Simulation summary

compound	functional	remark	result
lone Zr adatom at a square-microfaceted A step on Rh(111)	RPBE	-	adatom energy at the step bottom relative to the terrace -0.936 eV
C diffusion along the Σ5(210)[001] symmetric tilt GB in bcc Mo	PBEsol	the same calculation in r2SCAN missed its lab check	Arrhenius activation energy for diffusion along [001], including any point-defect formation term 1.61 eV; Arrhenius activation energy for diffusion along [1-20], including any point-defect formation term 1.99 eV; minimum activation energy over directions, referenced to bulk diffusion 0.27 eV; segregation-corrected activation energy difference, Qgb + E_seg − Q_bulk (easiest direction) -2.07 eV